Calculations on LiAgZnGeO4 (space group Pc) with r2SCAN yield a formation energy of -1.58 eV per atom.
Calculations on RbCu3Te2 (space group P-3m1) with r2SCAN yield a formation energy of -0.32 eV per atom.
With r2SCAN, we obtain for HfTa2Co9 (space group R-3m) a formation energy of -0.08 eV per atom.
Calculations on BaMg2Bi2 (space group R-3m) with HSE06+D3 yield a formation energy of -0.52 eV per atom.
With r²SCAN+U, we obtain for Gd3Cu2Al3O12 (space group Ia-3d) a formation energy of -2.84 eV per atom.
With r²SCAN+U, we obtain for MnW3O12 (space group P-1) a formation energy of -1.83 eV per atom.
With r2SCAN, we obtain for KNaGe2O3 (space group R32) a formation energy of -1.58 eV per atom.
Calculations on Hf12HgTl2Pb4B6Bi3 (space group P-6m2) with r²SCAN+rVV10 yield a formation energy of -0.50 eV per atom.
Calculations on Dy2O3 (space group R-3m) with r2SCAN yield a formation energy of -3.71 eV per atom. When Dy2O3 (Ia-3) is measured, the formation enthalpy is -1860 kJ/mol.
Calculations on RbCuTe (space group P4/nmm) with r²SCAN+rVV10 yield a formation energy of -0.59 eV per atom.
With r2SCAN, we obtain for Rh2AlGe (space group P4/mmm) a formation energy of -0.68 eV per atom.
Calculations on NaMnTe2 (space group P-3m1) with r2SCAN yield a formation energy of -0.72 eV per atom.